DFT results

crystal & system & theory & remark & seventh-to-top-layer segregation energy, negative if favorable [eV] & energy of segregation from the seventh to the fifth atomic layer, negative when favourable [eV] \\
\hline
bare GaAs(001)-β2(2×4) & neutral Se atom on As's site, 2.55 nm² cell & rev-vdW-DF2//r2SCAN+rVV10 & r2SCAN+rVV10 missed its lab check; the reference has a trapped carrier, so it depends on that one's depth & -0.43 & -0.18 \\